ωB97X-D3(BJ) run on InF3 + SiCl2 → In(SiCl2F)F2 (insertion, gas phase) finished: molar reaction entropy ΔrS at T = 298 K and p = 1 bar = -153.1 J/(mol K), ΔZPVE from reactants to products = 7.9 kJ/mol
ωB97X-D3(BJ) run on gas-phase reaction MoOF4 + Si(OOH)(OSiH3)3 → MoO(OOSi(OSiH3)3)F3 + HF, second reactant: a molecular model of a hydroperoxide; surface modeled: silica (remark: the new group bends back onto the metal, which a surface may not allow) finished: molar reaction entropy ΔrS at T = 298 K and p = 1 bar = -62.4 J/(mol K), ΔZPVE from reactants to products = -4.3 kJ/mol
ωB97X-D3(BJ) run on gas-phase reaction Al(CH3)3 + Si(NH2)4 → Al(CH3)2(NH2) + Si(CH3)(NH2)3, second reactant: a molecular model of an amino group; surface modeled: silicon nitride finished: molar reaction entropy ΔrS at T = 298 K and p = 1 bar = 15.2 J/(mol K), ΔZPVE from reactants to products = 1.3 kJ/mol
ωB97X-D3(BJ) run on gas-phase reaction Si(CH3)3(NHSi(CH3)3) + B(OH)(OSiH3)2 → Si(CH3)3(OB(OSiH3)2) + Si(CH3)3(NH2), second reactant: a molecular model of boron's hydroxyl; surface modeled: silica finished: molar reaction entropy ΔrS at T = 298 K and p = 1 bar = 6.6 J/(mol K), ΔZPVE from reactants to products = -1.7 kJ/mol